Crystal; Space group; Theory; Remark; Result
C10H10F2CdN6O2; P-1, #2; rVV10; without LO-TO splitting; maximum zone-center phonon frequency (no LO-TO splitting) 3535 cm⁻¹
Sr2CN2H2; P-3m1, #164; optB86b-vdW; -; hole conductivity effective mass (directional harmonic mean) 1.352 m0
CrLiNaO4; I-4, #82; LAK; -; calculated electronic band gap 3.45 eV
FrKNaAs; P-3m1; PET-MAD-S 1.6 (machine-learned potential); doubtful: it relaxed to a cell whose proportions differ from the given one's by over 8%; formation energy per atom -0.48 eV per atom